V_O + N near the interface of a-Al2O3 on bixbyite In2O3(001) (located in bixbyite-type In2O3 at a distance of 2.4 Å from interface 1) was studied in HSE06 (remark: one site in one model; the defect moves or rebonds away from this site; includes a wider rearrangement of the stack; an unsure charge correction; not checked against measurements), where its energy of the passivation reaction (products minus reactants), with the atomic chemical potential set by N2 molecules and EF at the centre of the gap of bixbyite In2O3 equals 1.85 eV and its passivation reaction energy (negative if exothermic) from NH3, releasing 3/2 H2 (Fermi level at mid-gap of bixbyite In2O3) equals 2.96 eV.